DFT results

[HSE06 hybrid DFT] SrScZn4 in Pmmm, on the lattice of CaScZn4: calculated Eg = 0.00 eV